Computed values

- Y2ZrO5 in Pnma: Boltzmann equation in the hybrid HSE06 share of the lattice thermal conductivity that is tunnelling between modes at 300 K by the Boltzmann equation in HSE06 10.82 %, ratio of the best direction's lattice thermal conductivity to the worst's at 300 K by the Boltzmann equation in HSE06 1.32, lattice thermal conductivity in its worst direction at 300 K by the Boltzmann equation in HSE06 5.46 W/(m K), mean width of the phonons, as a share of their frequency, at 300 K by the Boltzmann equation in HSE06 2.02 %, mean lattice thermal conductivity at 300 K by the Boltzmann equation in HSE06 6.32 W/(m K), mean lattice thermal conductivity in HSE06 at 300 K in grains of 20 nm 3.07 W/(m K)